Simulation summary

Ti2CuAl3 [R-3m]
functional: DFT (r2SCAN)
electrons per atom (filled shells, Ti 3d): 2.9
band centre from the Fermi level (filled shells, Ti 3d): -1.38 eV
electrons per atom (filled shells, Cu 3d): 9.7
band centre from the Fermi level (filled shells, Cu 3d): -3.91 eV
electrons per atom (filled shells, Al 3p): 2.6
band centre from the Fermi level (filled shells, Al 3p): -3.54 eV